Calculated properties

* mitrofanovite Pt₃Te₄, at 1 gigapascals: DFT (PBEsol) density of states within about 0.2 eV of the Fermi energy 0.319 states/eV per atom